DFT results

tetragonal CoSi2WZr [I-4m2], neutral vacancy on the Si sublattice (VSi), 25-atom cell by PBEsol+DMFT → largest persistent d-electron local moment in the paramagnet 0.265 μ_B, maximum instantaneous local moment of a d shell 1.448 μ_B
trigonal Ag3Al3Cu2 [P3m1] by PBEsol → cell volume per atom 15.1 Å3/atom
beta-ITe by HSE06+D3(BJ) → electron effective mass 0.32 m₀
monoclinic CN6Ti7 [C2/m], neutral vacancy on the Ti sublattice (VTi) (site 1 of 4), 42-atom cell, from the pure elements by SG4 (remark: doubtful: it includes the strain energy of another functional's geometry) → ΔEf 4.99 eV
tetragonal Ir2Ni [I4/mmm], (110) facet, 9.5 Å film by PBEsol → theoretical bandgap 0.00 eV
tetragonal Al3As3Ga2Sb2 [I-4m2] by PBEsol → electron effective mass 0.07 m₀
tetragonal Si3Y [I4/mmm], substitutional W impurity at the Y site (WY) (17-fold site), 1 in 8 by SOGGA → average DOS within approximately ±0.4 eV of the Fermi level 0.403 states/eV per atom
monoclinic Ag5Cu3 [C2/m], (100) facet, 9.0 Å film by PBEsol → theoretical bandgap 0.00 eV
TiTa3Nb2C3 [P3m1], neutral C vacancy (site 1 of 3), 36-atom cell by PBEsol → average DOS within approximately ±0.4 eV of the Fermi level 0.628 states/eV per atom
orthorhombic Ba2Ga4Pd3Sn [C222], neutral vacancy on the Ga sublattice (VGa) (site 1 of 3), 30-atom cell, from the pure elements by vdW-DF2 (remark: doubtful: it includes the strain energy of another functional's geometry) → ΔEf 0.36 eV
monoclinic CdHg4Te5 [Cm], substitutional Al impurity at the Hg site (AlHg) (site 2 of 2), 1 in 12 by HSE06 → theoretical HOMO-LUMO energy gap ΔEHL 0.000 eV
monoclinic Mo2NbS8V [Cm], neutral H interstitial defect (H_i), 24-atom cell, from the pure elements by r²SCAN+D3(BJ) → ΔEf -0.24 eV
trigonal InIr2O6 [P-31m], neutral N interstitial defect (N_i), 27-atom cell, from the pure elements by r2SCAN → ΔEf 2.99 eV
orthorhombic Al3PtY4 [Pmm2], neutral Al-on-Pt antisite defect (AlPt), 32-atom cell, from the pure elements by r²SCAN-L (remark: doubtful: it includes the strain energy of another functional's geometry) → ΔEf 1.72 eV
hexagonal Pt2Sn3 [P63/mmc], substitutional Cd impurity at the Sn site (CdSn) (10-fold site), 16.7% Cd by HSE06 → average DOS within approximately ±0.4 eV of the Fermi level 0.253 states/eV per atom
orthorhombic GeNiPt5Si2 [Amm2], (010) facet, 17.3 Å film by HSE06 (remark: doubtful: it includes the strain energy of another functional's geometry) → surface energy γ 1.69 J/m²
tetragonal IrLi4O5 [I4/m] by r2SCAN → cell volume per atom 8.5 Å3/atom
orthorhombic Ga4PdSr2Zn3 [C222], substitutional In impurity at the Zn site (InZn) (5-fold site), 1 in 9 by r2SCAN → substitution energy E_sub -0.03 eV
hexagonal Au3Zn [P-6m2] by PBEsol → Debye temperature from elastic wave velocities 171.4 K
monoclinic Mg2PRu2 [C2/m], neutral O interstitial defect (O_i), 30-atom cell by r2SCAN → maximum host-atom displacement Δr_max 0.203 Å
tetragonal EuFSbZn [P4/nmm], (100) facet, 8.5 Å film by SevenNet-0 (machine-learned potential) → surface energy γ 0.45 J/m²
chalcopyrite CuGaTe2 [I-42d], substitutional Mn impurity at the Cu site (MnCu), 1 in 8 by r2SCAN → lattice parameter a 6.072 Å, unit cell dimension c 12.09 Å, average distance from the impurity site to the 4 nearest atoms 2.677 Å, per-atom volume change ΔV/V0 1.873 %
rhombohedral Pt3Te8 [R-3] by PBEsol → average DOS within approximately ±0.4 eV of the Fermi level 0.512 states/eV per atom
triclinic Ga2SeTe [P-1], neutral vacancy on the Te sublattice (VTe) (site 2 of 2), 32-atom cell, from the pure elements by LDA (remark: doubtful: it includes the strain energy of another functional's geometry) → ΔEf 2.81 eV